According to HSE06, Be2 Mg3 Se2 Te3 [R3m] (-1% (0001) biaxial strain) has a calculated band gap of 2.19 eV. At the GW (G0W0@r2SCAN) level, F1 H1 Hg1 O1 [Pmn21] shows a calculated band gap of 1.82 eV. According to HSE06, Ti2VMoS8 [Pmm2] has a calculated band gap of 0.00 eV. According to HSE06, F1 Na1 O2 Se1 [P21/m] has a calculated band gap of 5.06 eV.